1. single Pd adatom on one-layer MoS$_{2}$: r²SCAN+rVV10 d$_{TS}$(ad–S), shortest, lowest-barrier hop 2.30 angstrom, adatom height at the transition state of the easiest hop, relative to the clean surface's outermost atom 1.61 angstrom, atoms-in-molecules (AIM) charge at the saddle point of the minimum-barrier hop 0.22 e, adatom spin moment magnitude (Hirshfeld) at the lowest-barrier hopping saddle point 0.00 Bohr magnetons